## CuTa(11-20) surface [R-3m], 9.7 Å slab
PBEsol results
mean NN distance: 2.597 Å
separation of the film's two opposite outermost atomic planes: 8.000 Å
shortest interatomic distance d_min: 2.524 Å